Simulation summary

At the r2SCAN-D4//PBE0-D3(BJ) level, the gas-phase reaction Zr(vinyl)4 → ZrH(vinyl)3 + C2H2 (remark: not checked against measurements) shows a ΔH_rxn at 298 K of 186.3 kJ mol⁻¹.
According to HSE06 on r2SCAN geometries, a Ga atom (neighbours O at 1.84, 1.84, 1.84 and 1.90 Å; nearest metal Zn at 2.99 Å; 3.62 Å from the defect) at an O vacancy holding one H (charge 0; as H on metal; the missing O was bonded to 3 Ga; nearest metals Ga at 1.7 Å, Ga at 1.9 Å, Ga at 2.1 Å, Zn at 2.6 Å and Zn at 3.4 Å) in amorphous GaZnO_x (Ga/Zn = 1/2) (remark: a learned potential made the glass; it may ionize in a larger cell; this form is never the stable one in HSE06) has a local s spin magnetization inside the PAW sphere of 0.004 electrons, a p-electron spin moment of the atom within its PAW sphere of 0.003 electrons and an on-site d spin population (PAW sphere) of 0.001 electrons.
At the RPBE level, Mo(100) shows an electron work function of 3.81 eV.
At the LAK on r2SCAN geometries level, an O atom (neighbours Zn at 1.91 Å (which has 4 O), Zn at 2.06 Å (5 O), In at 2.15 Å (5 O), In at 2.35 Å (6 O); 1.79 Å from the defect) at an O vacancy (charge +2; the missing O was bonded to 1 In, 1 Ga and 1 Zn; nearest metals In at 2.1 Å, Ga at 2.3 Å, Zn at 2.4 Å, In at 3.0 Å and In at 3.4 Å) in amorphous InGaZnO4 (remark: such values missed their lab check; a learned potential made the glass) shows a NQCC C_Q for ¹⁷O of 2.27 MHz and an EFG tensor asymmetry of 0.64.